Calculated properties

Li2CaMg3Au6 intermetallic (Cmmm, No. 65)
functional: DFT-LDA
density of states within about 0.4 eV of the Fermi energy: 0.321 states/eV per atom

La10CuAu intermetallic (I4/mmm, No. 139)
functional: DFT (PBEsol)
density of states within about 0.4 eV of the Fermi energy: 1.347 states/eV per atom

VYOSe2 (C2/m, No. 12)
functional: DFT (PBEsol)
density of states within about 0.4 eV of the Fermi energy: 0.584 states/eV per atom
spin polarization near the Fermi level: 92.62 %
largest local spin magnetic moment μ_spin: 1.753 Bohr magnetons

Ti2Zr2CN (Cmmm, No. 65)
functional: LAK
density of states within about 0.4 eV of the Fermi energy: 0.506 states/eV per atom

Au2SnBi2 (P21/m)
functional: HISS
density of states within about 0.4 eV of the Fermi energy: 0.331 states/eV per atom

Zr4GeSi (I422, No. 97)
functional: BLYP
density of states within about 0.4 eV of the Fermi energy: 0.613 states/eV per atom

tantalum ruthenium vanadium nitride Ta3RuV2N6 (P-6, No. 174)
functional: DFT (PBEsol)
density of states within about 0.4 eV of the Fermi energy: 0.523 states/eV per atom

Sc2Zr2FeRuCo2 (I4mm)
functional: HISS
density of states within about 0.4 eV of the Fermi energy: 0.230 states/eV per atom
Voigt–Reuss–Hill shear modulus: 96.64 GPa
Young's modulus E in the Hill approximation: 240.2 GPa
Γ-point frequency of the computational cell's topmost phonon branch: 326.4 cm-1
Hill-averaged Poisson ratio: 0.243
longitudinal sound speed in the polycrystalline material: 6.294 km/s